- ReSe4W (P-6m2): rev-vdW-DF2 formation enthalpy -0.3 eV/atom
- HfTiN2 (P3m1): vdW-DF-cx (remark: doubtful: it includes the strain energy of another functional's geometry) formation enthalpy -2.2 eV/atom
- FeMnNi9Pt (Amm2): PET-OMat-S (machine-learned potential) formation enthalpy -0.1 eV/atom
- CaCd2ZnO4 (P3m1): MACE-MPA-0 (machine-learned potential) formation enthalpy -1.7 eV/atom
- Pt6SbAs (I4mm): PBEsol (remark: doubtful: it includes the strain energy of another functional's geometry) formation enthalpy -0.1 eV/atom
- CHf2N2Nb (Imm2): r2SCAN formation enthalpy -1.5 eV/atom
- ordered Al0.5Ga1.5NSb (Cm): WC (remark: doubtful: it includes the strain energy of another functional's geometry) formation enthalpy -0.1 eV/atom
- Ir3Nb (Pm-3m): PBEsol formation enthalpy -0.6 eV/atom